formula  system  theory  remark  ¹⁷⁷Hf Fermi contact hyperfine interaction [MHz]  dipolar ¹⁷⁷Hf hyperfine coupling constant T (A∥ = a_iso + 2T) [MHz]
ferroelectric orthorhombic HfO₂  Ta substitutional on Hf (TaHf), charge -2, spin 1/2, about C1 symmetry, nucleus: Hf with 7 O at 2.04 to 2.24 Å, 3.38 Å from the atom with the most spin  PBEsol on HSE06 geometries  hardly checked against measurements for such a metal; this charge is never the stable one; the electron may be partly the host's own; the isotropic part lacks core polarization  28.2  -0.73